Calculated properties

Within r²SCAN, BaAgZnO3 (P4/nmm) is found to have a theoretical density of 5.87 g cm⁻³, an E$_{hull}$ (compound itself excluded from the hull) of 315 meV per atom, a cohesive energy of 3.79 eV/atom and a DOS(E$_F$) of 0.20 per eV per atom.